A surface Ru atom (bonded to H and 9 Ru, and to C of the adsorbate; 1.2 Å below the adsorbate-free surface's top heavy atom) beside the adsorbed product of the step Ru(EtCp)2 → C14H17Ru* + H* (Ru(EtCp)2 dissociates at a C-H bond of an ethyl's CH3) on Ru(0001), with a quarter layer of O in hcp hollows (2×2) (coverage 0.99 per nm²) was studied in RPBE ΔSCF on r2SCAN+rVV10 geometries (remark: its lab check passed, but had no case like this; the product may have lower forms), where its binding energy Eb of the ruthenium 3d5/2 level with respect to the Fermi energy after calibration to one experimental line equals 279.61 eV and its ruthenium 3d5/2 core-electron binding energy shift (ΔCEBE) from the same level in the substrate equals -0.39 eV.